{"compound": "the gas-phase dissociative ionization e⁻ + Ga(NH2)2 → Ga(NH2) + NH2⁺ + 2 e⁻", "method": "r2SCAN-D4//ωB97X-D3(BJ)", "remark": "not checked against measurements", "0 K thermochemical threshold energy [eV]": 12.75}
{"compound": "gas-phase ion-pair formation e⁻ + AlMe2(SiH3) → AlMe2⁺ + SiH3⁻ + e⁻", "method": "PBE0-D3(BJ)//ωB97X-D3(BJ)", "remark": "not checked against measurements", "0 K thermochemical threshold energy [eV]": 7.80}
{"compound": "hydrogen-terminated Si(001)-2×1 surface", "system": "reaction SiH3(g) + H* → SiH4(g) (abstraction by a radical) at a surface Si atom, periodic surface cell, 2.36 nm²", "method": "ωB97M-V//r2SCAN+rVV10", "remark": "r2SCAN+rVV10 missed its lab check on barriers; a barrierless path may exist", "transition-state energy relative to the adsorbed state [eV]": 0.20, "ETS relative to separated reactants [eV]": -0.07, "reverse barrier from the adsorbed products [eV]": 0.71, "overall barrier height, largest energy difference between any state and a later, higher one, counting desorption [eV]": 0.30}
{"compound": "clean W(110) surface", "system": "reaction HfCp2Me2 → Hf(C5H5)2Me* + Me* (HfCp2Me2 = bis(cyclopentadienyl)dimethylhafnium) at a full inhibitor layer of butanal (bound by butanal → C4H7O* + ½ H2; 4.0 per nm²), less one molecule per cell,, simulation cell cross-section 1.48 nm²", "method": "optB88-vdW//r2SCAN+rVV10", "remark": "not checked against measurements; a higher saddle may lie on the way; from a constrained structure, not a true saddle; other bonds change too; the inhibitors move aside, over an unknown barrier; the top may be a constrained point on the way into the layer", "ETS relative to the separated reactants [eV]": -0.53, "ETS(inhibited) − ETS(uninhibited), each at its best site [eV]": 1.02}
{"compound": "amorphous Ga-Zn oxide (Ga:Zn = 5:1)", "system": "O atom (bonded to 2 Ga and 1 Zn; 3.11 Å from the defect) at interstitial H (charge -1; as H on metal; nearest metals Zn at 1.7 Å, Ga at 1.7 Å, Zn at 3.1 Å, Ga at 3.2 Å and Zn at 3.2 Å)", "method": "HSE06 on r2SCAN geometries", "remark": "such values missed their lab check; a learned potential made the glass; usually not the lowest form at this charge; includes a lasting rearrangement of the glass", "¹⁷O QCC (C_Q) [MHz]": 4.94}
{"compound": "hydrogen-terminated germanium (111) with one Ge-H bond per top-layer atom", "system": "etch step (*Ge)3GeH + H2(g) → (*Ge)2GeH2 + *GeH (H2 breaking the Ge-Ge back bond), supercell cross-section 1.25 nm²", "method": "RPBE//r2SCAN+rVV10", "remark": "r2SCAN+rVV10 missed its lab check on barriers", "intrinsic activation barrier (referenced to the adsorbed reactants) [eV]": 2.84, "TS energy relative to isolated reactants [eV]": 2.86, "reverse barrier [eV]": 1.52}
{"compound": "bare Pt(111) surface", "system": "ordered monolayer of the thiol C18H38S (R-SH → RS* + ½ H2, R = octadecyl), molecular coverage 3.75 nm⁻², 1 per periodic cell", "method": "optB88-vdW on rev-vdW-DF2 geometries", "remark": "not checked against measurements", "SAM formation energy per molecule vs the unfunctionalized surface and gas-phase precursor (negative if exothermic) [eV]": -3.61}
{"compound": "TiN", "space_group": "Fm-3m", "system": "step along [011] on the (100) surface, unreconstructed, one layer high", "method": "PBEsol", "remark": "not checked against measurements; not resolved from the numerical error", "prefactor A of the repulsive energy per unit length A/w² between steps a distance w apart [meV Å]": 952}
{"compound": "a 5-layer stack of MoS2 in AbA BaB CbC BcB CbC stacking", "system": "sites lettered from the bottom, anions in capitals", "method": "LDA", "remark": "not checked against measurements", "lattice constant a (taken from the isolated layer and kept fixed) [Å]": 3.120, "dipole potential step (upper vacuum relative to lower vacuum) [mV]": 83.1, "out-of-plane 2D polarisation (positive upwards) [pC/m]": 0.736}
{"compound": "amorphous Al2O3 with 7.2 OH/nm²", "system": "reaction O-H* + Si(nPr)Cl3 → O-Si(nPr)Cl2* + HCl (Si(nPr)Cl3 = trichloro(propyl)silane), simulation cell cross-section 1.11 nm²", "method": "optB88-vdW//r2SCAN+rVV10", "remark": "r2SCAN+rVV10 missed its lab check on barriers; one patch of a glass that a learned potential made; other bonds change too; the slab has a lower form", "ETS relative to the separated reactants [eV]": -0.78}
{"compound": "PdIn", "space_group": "Pm-3m", "method": "PBEsol", "remark": "not checked against measurements", "electron-phonon coupling constant λ": 0.547, "λtr": 0.679, "ωln (log-averaged phonon frequency) [meV]": 8.28}
{"compound": "Hf-site Ga near the a-HfO2/a-InGaZn4O7 interface", "system": "a-HfO2 side, 0.7 Å from interface 1, site with 5 O nearest neighbors", "method": "HISS", "remark": "one site in one model; the same calculation in HSE06 missed its lab check", "(+1/-1) charge transition level above the a-InGaZn4O7 VBM [eV]": 1.78}
{"compound": "monoclinic hafnium oxide", "system": "S_i migration, path: the lowest for long-range travel within one plane, charge +2", "method": "HSE06", "remark": "a rival form or path lies close; not checked against measurements", "lowest principal component of the activation elastic dipole tensor, transition state minus the orientation average of the ground state (positive if the crystal expands) [eV]": -1.8, "second-largest eigenvalue of the migration dipole tensor P_sad − ⟨Pgs⟩, ground state averaged over its orientations, positive sign for dilation [eV]": 9.1, "largest principal value of the saddle-point elastic dipole tensor relative to the orientationally averaged ground-state dipole tensor (positive for lattice expansion) [eV]": 21.4}
{"compound": "gas-phase dissociation AuCl(CNMe)⁻ → AuCl + CNMe⁻ (as loosely held pieces)", "system": "CNMe: methyl isocyanide", "method": "ωB97M-V//ωB97X-D3(BJ)", "remark": "not checked against measurements", "dissociation energy at 0 K [eV]": 3.46}
{"compound": "low-density amorphous InGaZnO4 (4.75 g/cm³)", "system": "O atom (of a hydroxyl; neighbours Ga at 1.89 Å (which has 4 O), In at 2.17 Å (5 O); H at 0.977 Å; 0.98 Å from the defect) at interstitial H (charge +1; as a hydroxyl; nearest metals Ga at 2.5 Å, Ga at 2.7 Å, In at 2.8 Å, Ga at 3.3 Å and Ga at 3.9 Å)", "method": "r2SCAN ΔSCF", "remark": "a learned potential made the glass; includes a lasting rearrangement of the glass; without the cell's charged background, about 0.2 eV higher per unit of positive charge", "core-electron binding energy shift ΔCEBE of O 1s from the O mean in the defect-free film [eV]": 1.42}
{"compound": "the reaction CCHCCHC* → CHCCHC* + C* on Rh(111)", "method": "rev-vdW-DF2", "C–C separation in the transition state of the bond undergoing scission [Å]": 2.06, "imaginary frequency of the transition state (magnitude, rigid slab) [cm^-1]": 449, "q_ads(TS), net Bader charge [e]": -0.82, "zero-point vibrational energy correction to the forward reaction barrier [eV]": -0.07}